DFT results

## clean Co(0001), surface Co atom (bonded to 9 Co, and to Cl of the adsorbate; 0.1 Å above the adsorbate-free surface's top heavy atom; one of 3 alike) beside reacted AlMe2Cl (split into CH3Al (on Co), CH3 (on Co) and Cl (on Co)), coverage 1.19 × 10¹⁴ cm⁻²
r2SCAN on r2SCAN+rVV10 geometries results
remark: other products may be lower
Co Bader charge (ground state): 0.12 e
Bader atomic charge q(Co) in the core-hole final state, hole charge counted: 0.00 e
ground-state spin moment localized on Co: 1.85 Bohr magnetons
site-resolved Co spin moment after core-hole creation: 0.52 Bohr magnetons
range (max − min) of Co 2p3/2 shifts over like atoms in the initial-state approximation: 0.08 eV